First-principles data

## hexagonal In2MnZr6 (space group P-62m, hexagonal)
r2SCAN meta-GGA results
density: 7.108 g cm⁻³
avg. NN distance rNN: 2.860 Å
a: 8.140 Å
c-axis lattice parameter: 3.387 Å
mean distance d_avg of the 6 nearest atoms from the Mn site: 2.604 Å

## Al4N2PAs (space group I-42m)
r2SCAN meta-GGA results
density: 3.301 g cm⁻³
avg. NN distance rNN: 2.077 Å
a: 4.969 Å
c-axis lattice parameter: 9.855 Å
mean separation ⟨d⟩ between aluminum and its 4 closest neighbors: 2.159 Å

## monoclinic Ge3Se2Te (space group P21/m, monoclinic)
HSE06 hybrid DFT results
calculated min. direct gap: 0.774 eV

## monoclinic Mg5S2SeTe2 (space group Cm, monoclinic)
GGA-PBEsol results
volume per atom: 27 A^3/atom

## orthorhombic Sn4Cu (space group Ccce, orthorhombic)
MACE-MPA-0 (machine-learned potential) results
bulk modulus B: 49 GPa

## rhombohedral ZrPtF6 (space group R-3, rhombohedral)
r2SCAN meta-GGA results
remark: doubtful: the cell's symmetry or starting geometry may have kept it from a lower structure
lowest ω_opt(Γ) (< 0 if imaginary): -38.12 1/cm

## tetragonal RuW2Ta2 (space group I4/mmm, tetragonal)
GGA-PBEsol results
bulk modulus B: 282 GPa

## orthorhombic Ti3ZrN2 (space group Imma, orthorhombic)
r2SCAN meta-GGA results
remark: without LO-TO splitting
highest phonon wavenumber at q = 0 (without LO–TO splitting): 626 1/cm

## cubic LuBa2PO6 (space group Fm-3m, cubic)
optPBE-vdW results
lowest ω_opt(Γ) (< 0 if imaginary): 135.2 1/cm

## triclinic AlInZnSe3S (space group P1, triclinic)
HSE06 hybrid DFT results
density: 4.441 g cm⁻³
avg. NN distance rNN: 2.368 Å
a: 5.727 Å
length of lattice vector b: 5.732 Å
c-axis lattice parameter: 6.743 Å
mean separation ⟨d⟩ between sulfur and its 3 closest neighbors: 2.374 Å

## tetragonal IrMn7 (space group I4/mmm, tetragonal)
SevenNet-0 (machine-learned potential) results
lowest ω_opt(Γ) (< 0 if imaginary): 101.8 1/cm

## tetragonal SrCsH2F (space group P4/mmm, tetragonal)
MN15 results
calculated min. direct gap: 5.121 eV

## rhombohedral CoNiGe2Si2 (space group R3m, rhombohedral)
AM05 results
D(E) averaged from about 0.2 eV below to about 0.2 eV above EF: 0.219 states/eV per atom

## Ti3MoWAl (space group I4/mmm)
GGA-PBEsol results
volume per atom: 16 A^3/atom

## trigonal AlMoFe (space group P-3m1, trigonal)
GGA-PBEsol results
remark: not the ground state
bulk modulus B: 196 GPa

## trigonal Ta2C (space group P-31m, trigonal)
rSCAN results
D(E) averaged from about 0.2 eV below to about 0.2 eV above EF: 0.328 states/eV per atom

## MgZn2In2O6 (space group R3m), +2% biaxial strain in the (11-20) plane, other dimensions held
r2SCAN meta-GGA results
E(ε) − E(0): 9.436 meV per atom
average in-plane stress (tensile positive): 5.715 GPa

## trigonal InLiAs (space group P-3m1, trigonal)
HSE06 hybrid DFT results
calculated min. direct gap: 0.476 eV

## monoclinic Al2SSe2 (space group Cm, monoclinic)
SevenNet-0 (machine-learned potential) results
bulk modulus B: 27 GPa

## SrNaN (space group I4mm)
GGA-PBEsol results
enthalpy of formation: 0.2 eV/atom

## trigonal ZrHf2S4Te2 (space group P3m1, trigonal)
HSE06 hybrid DFT results
remark: doubtful: it includes the strain energy of another functional's geometry
enthalpy of formation: -1.5 eV/atom

## Zr6PtSi2 (space group P-62m)
optB88-vdW results
calculated energy band gap: 0.0 eV

## NiGe (space group P213)
GGA-PBEsol results
bulk modulus B: 156 GPa

## InGa3N2As2 (space group P3m1)
HSE06 hybrid DFT results
volume per atom: 18 A^3/atom